{"compound": "GaAl2P3", "space_group": "Cmc2_1, no. 36", "method": "MACE-MPA-0 (machine-learned potential)", "cell volume per atom [Å3/atom]": 20.9}